Calculations on a cobalt atom occupying a nickel lattice site in Sr₂NiCuSb₂ (strontium nickel copper antimonide) (P6̄m2, no. 187) (sublattice concentration 1/4) with PBEsol+DMFT yield a maximum long-time d-shell magnetic moment in the paramagnetic phase of 1.739 Bohr magnetons and a largest instantaneous d-shell moment m_inst of 1.862 Bohr magnetons.
With PBEsol+DMFT, we obtain for Ni₂Zn₃Ge (nickel zinc germanide) (Fd3̄m, no. 227) a maximum long-time d-shell magnetic moment in the paramagnetic phase of 0.024 Bohr magnetons and a largest instantaneous d-shell moment m_inst of 0.922 Bohr magnetons.
Calculations on a (001)-oriented surface of TlNiO₃ (thallium nickel oxide) (Pnma, no. 62) (slab thickness = 7.8 Å) with PBEsol+DMFT yield a maximum long-time d-shell magnetic moment in the paramagnetic phase of 0.989 Bohr magnetons and a largest instantaneous d-shell moment m_inst of 1.415 Bohr magnetons.
Calculations on a (110)-oriented surface of Rh₄CoGa₅ intermetallic (P4/mmm, no. 123) (slab thickness = 4.2 Å) with PBEsol+DMFT yield a maximum long-time d-shell magnetic moment in the paramagnetic phase of 0.870 Bohr magnetons, a largest instantaneous d-shell moment m_inst of 1.572 Bohr magnetons and a ratio of the quasiparticle effective mass to the band mass of 1.795.
Calculations on a copper atom occupying a cadmium lattice site (site 3 of 4) in ordered Mg₀.₁₂₅Cd₀.₅Zn₀.₃₇₅S (Cm, no. 8) (doped with 25% copper) with PBEsol+DMFT yield a maximum long-time d-shell magnetic moment in the paramagnetic phase of 0.010 Bohr magnetons and a largest instantaneous d-shell moment m_inst of 0.244 Bohr magnetons.
With PBEsol+DMFT, we obtain for Hf₃FePt₁₂ intermetallic (P4/mmm, no. 123) a maximum long-time d-shell magnetic moment in the paramagnetic phase of 3.130 Bohr magnetons and a largest instantaneous d-shell moment m_inst of 3.229 Bohr magnetons.
Calculations on ZrCo4Au (F-43m) with PBEsol+DMFT yield a maximum long-time d-shell magnetic moment in the paramagnetic phase of 0.697 Bohr magnetons and a largest instantaneous d-shell moment m_inst of 1.563 Bohr magnetons.
Calculations on a neutral aluminum-on-hafnium antisite in HfNi₄Al₃ intermetallic (P4/mmm, no. 123) (cell size N_atoms = 32) with PBEsol+DMFT yield a maximum long-time d-shell magnetic moment in the paramagnetic phase of 0.051 Bohr magnetons and a largest instantaneous d-shell moment m_inst of 0.985 Bohr magnetons.
With PBEsol+DMFT, we obtain for a neutral Sb vacancy in Hf3Zr3CoSb2 (P-62m) (27-atom cell) a maximum long-time d-shell magnetic moment in the paramagnetic phase of 0.121 Bohr magnetons and a largest instantaneous d-shell moment m_inst of 1.446 Bohr magnetons.
Calculations on wolframite-type InVO4 (P2/c) with PBEsol+DMFT yield a maximum long-time d-shell magnetic moment in the paramagnetic phase of 0.063 Bohr magnetons and a largest instantaneous d-shell moment m_inst of 1.452 Bohr magnetons.
Calculations on MnAlF₅ (manganese aluminum fluoride) (Cmcm, no. 63) with PBEsol+DMFT yield a maximum long-time d-shell magnetic moment in the paramagnetic phase of 4.924 Bohr magnetons and a largest instantaneous d-shell moment m_inst of 4.932 Bohr magnetons.
With PBEsol+DMFT, we obtain for FeCo4Pt (P6/mmm) a maximum long-time d-shell magnetic moment in the paramagnetic phase of 2.253 Bohr magnetons and a largest instantaneous d-shell moment m_inst of 2.614 Bohr magnetons.
Calculations on La₃CoGa₃Ge₂ (lanthanum cobalt gallium germanide) (P31m, no. 157) with PBEsol+DMFT yield a maximum long-time d-shell magnetic moment in the paramagnetic phase of 0.304 Bohr magnetons and a largest instantaneous d-shell moment m_inst of 1.486 Bohr magnetons.
Calculations on Ti₂GaSi₃ (titanium gallium silicide) (Amm2, no. 38) with PBEsol+DMFT yield a maximum long-time d-shell magnetic moment in the paramagnetic phase of 0.092 Bohr magnetons, a largest instantaneous d-shell moment m_inst of 1.638 Bohr magnetons and a ratio of the quasiparticle effective mass to the band mass of 1.111.
Calculations on NbSe (P-6m2) with PBEsol+DMFT yield a maximum long-time d-shell magnetic moment in the paramagnetic phase of 0.151 Bohr magnetons, a largest instantaneous d-shell moment m_inst of 1.752 Bohr magnetons and a ratio of the quasiparticle effective mass to the band mass of 1.141.
With PBEsol+DMFT, we obtain for a (001)-oriented surface of orthorhombic NiYO₃ (slab thickness = 7.7 Å) a maximum long-time d-shell magnetic moment in the paramagnetic phase of 0.946 Bohr magnetons and a largest instantaneous d-shell moment m_inst of 1.405 Bohr magnetons.